Computed values

[LDA] SnGeSe4 (P1), point defect Sb_Se (site 3 of 4), 1 of 24 replaced (remark: doubtful): substitution energy E_sub = 0.8 eV
[optB88-vdW] Mg2Rh (I4/mcm), Li substituting for Mg, 1 in 16 (remark: doubtful: it includes the strain energy of another functional's geometry): substitution energy E_sub = 0.6 eV
[GGA-PBEsol] AlAu4Sc2Mg (R-3m), point defect Sn_Mg, 1 of 4 replaced: substitution energy E_sub = 0.4 eV
[r2SCAN+SOC] PdAg3 (P63/mmc), Pt substituting for Ag, 1 in 18 (remark: doubtful: it includes the strain energy of another functional's geometry): substitution energy E_sub = 0.2 eV
[GGA-PBEsol] Co3PdSiGe3 (Cm), point defect In_Pd, 1 of 4 replaced: substitution energy E_sub = 1.9 eV
[MACE-MPA-0 (machine-learned potential)] BeB2C2 (Pmmn), Al substituting for B (site 3 of 3), 1 in 16: substitution energy E_sub = 2.8 eV
[HSE06] Cu3Au2Pt2 (P-1), point defect Zn_Au, 1 of 8 replaced: substitution energy E_sub = -0.9 eV
[OFR2] V2NbTaN4 (P-6m2), point defect F_N (next to 3 Ta and 3 V), 1 of 16 replaced (remark: doubtful: it includes the strain energy of another functional's geometry): substitution energy E_sub = 1.5 eV
[r2SCAN+rVV10] Al2Ni3Ca (P6/mmm), point defect Sr_Ca, 1 of 6 replaced: substitution energy E_sub = 0.5 eV
[r²SCAN] kesterite CZTSe (I-4), point defect As_Sn, 1 of 5 replaced: substitution energy E_sub = 1.6 eV
[optB88-vdW] cotunnite-type calcium fluoride, point defect Na_Ca, 1 of 8 replaced (remark: doubtful: it includes the strain energy of another functional's geometry): substitution energy E_sub = 7.0 eV
[HSE06] GaLaCaSi (Amm2), point defect Sn_Si, 1 of 7 replaced: substitution energy E_sub = -0.1 eV
[vdW-DF2] Ba3Ti2O6 (I4/mmm), Cd substituting for Ti, 1 in 6 (remark: doubtful: it includes the strain energy of another functional's geometry): substitution energy E_sub = 2.7 eV
[SevenNet-0 (machine-learned potential)] BiAu3Mg2 (P4/mmm), point defect Ge_Bi, 1 of 4 replaced: substitution energy E_sub = 0.4 eV
[optB88-vdW] rock-salt hafnium monocarbide, point defect Ru_Hf, 1 of 16 replaced (remark: doubtful: it includes the strain energy of another functional's geometry): substitution energy E_sub = 4.3 eV
[PET-MAD-S 1.6 (machine-learned potential)] PtSi4P4 (P1), point defect Ga_Si (site 4 of 4), 1 of 16 replaced: substitution energy E_sub = -0.6 eV